DFT results

VRb2Cl5Br (I4mm), Ta replacing vanadium, 1/4 substitution by SCAN+rVV10 (remark: doubtful: it includes the strain energy of another functional's geometry) => substitution energy E_sub -1.70 eV
In6Zr5Mg (P-1), Ti replacing Zr (next to 8 In, 1 Mg and 3 Zr), 1/10 substitution by r2SCAN+SOC (remark: doubtful: it includes the strain energy of another functional's geometry) => substitution energy E_sub 0.44 eV